Simulation summary

rev-vdW-DF2 gives Zr2Sn2S5Se3 (space group P3m1, trigonal) (external pressure of 2 GPa) a volume per atom of 22.6 A^3/atom.